Compound	System	Method	Remark	Result
α-cristobalite SiO2(101) with 4.9 single silanols per nm²	band of the torsion of OH bonded to Si (one mode per cell) at the reacting site after the step O-H* + SiMe3(OEt) → O-SiMe2(OEt)* + CH4, 1.6 nm² cell	rev-vdW-DF2	such values missed their lab check in r2SCAN+rVV10; the product may have lower forms; less sure, as it couples to atoms that were held	harmonic wavenumber 613 cm⁻¹
hydroxylated m-HfO₂(-111) (2.3 terminal OH and 2.3 μ-OH per nm²)	loss peak (mostly the O-H stretch of hydrogen-bonded OH bonded to two Hf) in the infrared difference spectrum (after less before, reacting groups only, field normal to the surface, 20 cm-1 line width) of the step O-H* + InMe3 → O-InMe2* + CH4, 1.3 nm² per periodic cell	r2SCAN+rVV10	such values missed their lab check in r2SCAN+rVV10; noisy force constants; the product may have lower forms	harmonic wavenumber 3112 cm⁻¹
pristine Ru(0001)	band of the symmetric C-H stretch of CH3 bonded to three Ru (one mode per cell) at the reacting site after the step AlMe2(OiPr) → AlMe(OiPr)* + Me*, 1.0 nm² per periodic cell	r2SCAN+rVV10	such values missed their lab check in r2SCAN+rVV10; the product may have lower forms	harmonic wavenumber 2761 cm⁻¹; anharmonic wavenumber ν̃_anh (Morse approximation) 2618 cm⁻¹; harmonic wavenumber ν̃ of the deuterated analogue (D instead of H) 1986 cm⁻¹
pristine Si(001)(2×1)	band of the twist of SiH2 bonded to C and Si (mixed with the antisymmetric Si-C stretch of C bonded to four Si; one mode per cell) at the reacting site after the step Si2H6(g) → Si2H5* + H* (at the two atoms of one dimer (bare Si and bare C)), 2.4 nm² per periodic cell	GGA-PBEsol	the product may have lower forms	harmonic wavenumber 729 cm⁻¹